Calculated properties

silicon carbide (No. 156), biaxial ε∥ = +3%, (11-20) plane by BEEF-vdW -> frequency of the lowest Γ-point optical mode (negative values denote imaginary frequencies) 162.8 cm^-1
LiMg3O4Rb (No. 8) by r2SCAN -> average volume per atom 12.7 Å³/atom
CN4Si2 (No. 41), +2.4% axial strain along [100] at fixed cross-section by HISS (remark: without LO-TO splitting) -> top zone-centre optical mode 2369 cm^-1
Cd4HgS5 (No. 119) by PBEsol (remark: without LO-TO splitting) -> top zone-centre optical mode 286 cm^-1
O9PbSn4 (No. 5) by r²SCAN+rVV10 -> calculated smallest direct gap 3.060 eV
AgCd2InS4 (No. 121) by WC -> orientationally averaged effective hole mass (harmonic average) 0.272 mₑ
HfCo3B (Pm-3m) by HISS -> bulk modulus 263 GPa
LiNaNb2Se6 (No. 25) by r2SCAN -> frequency of the lowest Γ-point optical mode (negative values denote imaginary frequencies) -69.47 cm^-1
CrNY2 (No. 166), biaxial ε∥ = +1.5%, (0001) plane by PBEsol+DMFT -> highest long-lived on-site d-electron moment in the paramagnetic (PM) phase 4.750 μ_B, largest instantaneous d-shell magnetic moment 4.781 μ_B
Cu2ZnPbO4 (C2/m) by PBEsol -> mean density of states in a window of roughly ±0.2 eV centred on EF 0.409 states/eV per atom, isotropic shear modulus μ (Hill approximation) 31.06 GPa, Young's modulus E in the Hill approximation 85.41 GPa, isotropic Poisson ratio (VRH) 0.375, longitudinal wave speed cL in a polycrystal 4.636 km/s, speed of sound (shear waves, polycrystal) 2.072 km/s
Sc2NiZnSi2 (Pmm2) by PBEsol (remark: doubtful: it relaxed to a cell whose proportions differ from the given one's by over 8%) -> bulk modulus 114 GPa
HKRb2Te (No. 123), +1% uniaxial strain parallel to [100] by HSE06 -> calculated smallest direct gap 3.428 eV
Al2AsSb (No. 123), -1.2% uniaxial strain parallel to [110] by TM (remark: doubtful) -> mean magnitude of the group velocity on the Fermi surface 6.171 10⁵ m/s
IrLaP2Pt (No. 119) by PET-OMAD-S (machine-learned potential) (remark: doubtful: it relaxed to a cell whose proportions differ from the given one's by over 8%) -> formation enthalpy -0.92 eV atom⁻¹
Al2Y3Zn (No. 123), cell parameters taken from Sc3ZnAl2 by r²SCAN+rVV10+SOC -> mean density of states in a window of roughly ±0.2 eV centred on EF 0.396 states/eV per atom
Ga2PtRh3 (No. 10), biaxial ε∥ = +1%, (001) plane by r2SCAN -> mean density of states in a window of roughly ±0.2 eV centred on EF 0.676 states/eV per atom, ΔE vs. the undeformed cell 3.133 meV/atom, average in-plane stress (tensile positive) 3.457 GPa